Calculated properties

GGA-PBE run on La2NdAu3Te3 (space group P-62m) (remark: 4f levels left out) finished: theoretical band gap = 0.54 eV
r²SCAN run on tetragonal intermetallic Ba2Mg4PtHg3 (space group No. 99) finished: volume = 26.8 Å³/atom
r2SCAN+U run on CeU2O7 (space group Imm2) finished: largest atomic moment = 0.92 μB, lead of parallel spins over the best other order = 1 meV per magnetic atom
HSE run on rhombohedral Ba3Cd2Sb2Te2 (space group No. 166) finished: theoretical least direct gap = 0.69 eV
r2SCAN's bands with HSE06's correction to the gap (with spin-orbit coupling) run on tetragonal thallium silver selenide TlAgSe (space group No. 129), temperature: 300, doping: 20 finished: theoretical band gap with spin-orbit coupling, negative for an overlap = 0.73 eV
AFQMC on cohesion (against r2SCAN) run on sinoite (disilicon dinitride oxide) finished: correction by AFQMC to the cohesive energy = 0.05 eV per atom
r²SCAN run on cubic copper vanadium oxide CuV2O4 (space group No. 227) finished: net moment = 0.43 μB/atom
r2SCAN+rVV10 run on K2MgHfS4 (space group P2/m) finished: energy of formation = -1.73 eV/atom
r2SCAN, from the elastic constants run on cubic lithium beryllium nitride LiBeN (space group No. 198) finished: longitudinal sound speed of a polycrystal = 10.61 km/s, shear sound speed of a polycrystal = 6.52 km/s, Debye temperature from the elastic constants = 1083 K
r2SCAN+rVV10 run on monoclinic Pb(AsF6)F2 (space group No. 12) finished: volume = 14.8 Å³/atom
r2SCAN+rVV10 run on monoclinic potassium iodide K5I4 (space group No. 12) finished: net moment = 0.00 μB/atom
r²SCAN run on CaEuTh2P4 (space group R-3m) finished: energy of formation = -1.66 eV/atom